Calculated properties

β-Si3N4(0001) with 6.0 NH2 and 6.0 NH per nm², reaction Ga-N-H* + TaCl5 → Ga-N-TaCl4* + HCl (next cycle's ligand exchange; following N-H* + GaMe3 → N-GaMe2* + CH4 and then N-GaMe2* + NH3 → N-GaMe(NH2)* + CH4 and then N-GaMe(NH2)* + NH3 → N-Ga(NH2)2* + CH4; the grafted Ga is bonded to one N and one NH2 of the surface), 1.50 nm² cell
functional: r²SCAN+rVV10
equilibrium length of the product's newly created Ta-N bond: 1.95 Å